{"compound": "initially bare cubic TaN(100), then modified (N replaced by 3 F: 5.2 per nm²)", "system": "recoil ejection of F from the surface, 0.77 nm² slab at 0 K, outermost F launched along the outward normal, 2 bonds to substrate Ta", "method": "r2SCAN", "mean F-Ta bond length between it and the substrate before the kick [angstrom]": 2.16, "initial Bader charge of the F recoil atom [e]": -0.74, "average Bader charge on the bonded Ta neighbours prior to recoil [e]": 1.33}